First-principles data

Within DFT-LDA, Ta<sub>2</sub>Nb<sub>3</sub>N<sub>5</sub> in No. 187 is found to have a theoretical electronic band gap of 0.0 eV. Cs<sub>2</sub>AuI in No. 160 was studied in PET-MAD-S 1.6 (machine-learned potential), where its heat of formation equals -1.1 eV per atom. Within PBEsol+U, SrCo<sub>2</sub>Ge<sub>2</sub> in No. 139 is found to have a N(E) within ~0.2 eV of E<sub>F</sub> of 0.488 states/eV per atom. Within LAK, TiMnCoSn in No. 216 is found to have a mean atomic volume of 14 Å^3/atom. Within r²SCAN+D3(BJ)-ATM, Fr<sub>3</sub>AtI<sub>2</sub>Br<sub>3</sub>Cl<sub>3</sub> in No. 8 is found to have an electron effective mass of 0.86 m₀. YRhAu<sub>2</sub> in No. 139 was studied in BEEF-vdW, where its mean atomic volume equals 19 Å^3/atom. CsMgAgTe<sub>2</sub> in No. 67 was studied in GGA-PBEsol, where its directional harmonic mean hole mass ⟨1/m<sub>h</sub>*⟩⁻¹ equals 0.687 m₀, its shear modulus (VRH average) equals 7.62 GPa, its Young's modulus (Voigt–Reuss–Hill average) equals 19.88 GPa, its Poisson's ratio (Hill) equals 0.304 and its longitudinal wave velocity of the polycrystalline aggregate equals 2.331 km s⁻¹. La<sub>2</sub>MgZnN in No. 123 was studied in HSE06 hybrid DFT (remark: without LO-TO splitting), where its top zone-centre optical mode equals 513 cm⁻¹. Within HISS, Li<sub>4</sub>SnSiS<sub>6</sub> in No. 8 is found to have a theoretical minimum direct energy gap of 4.281 eV. wurtzite-derived Zn<sub>3</sub>MoN<sub>4</sub> (-3% biaxial strain in (001), no Poisson relaxation) was studied in HSE06 hybrid DFT, where its theoretical electronic band gap equals 3.3 eV. LaPtP in No. 187 was studied in GGA-PBEsol, where its bulk modulus K equals 126 GPa. CaMgAu<sub>2</sub>Sn in No. 22 was studied in PET-MAD-S 1.6 (machine-learned potential), where its mean atomic volume equals 23 Å^3/atom. Within HSE06 hybrid DFT, Ni<sub>2</sub>In in No. 227 is found to have a heat of formation of 0.0 eV per atom. Be<sub>2</sub>HgSSe<sub>2</sub> in No. 36 was studied in HSE06 hybrid DFT (remark: without LO-TO splitting), where its top zone-centre optical mode equals 532 cm⁻¹. β-silicon nitride in No. 176 (+0.5% (0001) biaxial strain) was studied in HSE06+BSE, where its binding energy of the first direct exciton equals 0.429 eV and its BSE refractive index at 589 nm equals 2.056. Measurements on unstrained Si3N4 (β, P63/m) find a refractive index of 2.02 (single crystal, at 589 nm, in the basal plane, immersion). Measurements on unstrained Si3N4 (γ, spinel, Fd-3m) find an exciton binding energy of 0.65 eV (approximate). AuGa<sub>5</sub> in No. 189 was studied in HSE06 hybrid DFT (remark: doubtful: it relaxed to a cell whose proportions differ from the given one's by over 8%), where its lowest zone-center optical phonon frequency (negative if imaginary) equals 15.18 cm⁻¹. VMoF<sub>6</sub> in No. 148 (uniaxial [11-20] strain of +1.5%) was studied in HISS, where its highest spin magnetic moment among all atomic sites equals 2.038 μ_B, its strain energy per atom equals 0.314 meV per atom and its uniaxial stress σ (positive in tension) equals 0.479 GPa. BaMgAg2Au in Imm2 was studied in GGA-PBEsol (remark: without LO-TO splitting), where its top zone-centre optical mode equals 206 cm⁻¹. Within PET-OMat-S (machine-learned potential), CuHg<sub>2</sub>GaS<sub>4</sub> in No. 121 is found to have a bulk modulus K of 59 GPa. Zr2VMo in R-3m was studied in GGA-PBEsol, where its elastic stiffness constant C<sub>33</sub> equals 185.4 GPa, its elastic stiffness constant C<sub>44</sub> equals 41.02 GPa, its highest spin magnetic moment among all atomic sites equals 1.944 μ_B, its Poisson's ratio (Hill) equals 0.376, its longitudinal wave velocity of the polycrystalline aggregate equals 4.942 km s⁻¹ and its transverse wave speed c<sub>T</sub> in a polycrystalline solid equals 2.206 km s⁻¹. GeSi<sub>4</sub>C<sub>4</sub>Sn in No. 82 (uniaxial [001] strain of -0.75%) was studied in vdW-DF2, where its mean atomic volume equals 14 Å^3/atom. Y<sub>2</sub>BiO<sub>2</sub> in No. 139 (+2.4% (100) biaxial strain) was studied in r²SCAN+SOC (remark: doubtful), where its strain energy per atom equals 6.325 meV per atom. MnNi<sub>2</sub>Ga in No. 225 was studied in HSE12s (remark: doubtful), where its mean atomic volume equals 13 Å^3/atom. Ta<sub>2</sub>MoSi<sub>2</sub> in No. 127 was studied in r²SCAN+SOC, where its mean atomic volume equals 15 Å^3/atom.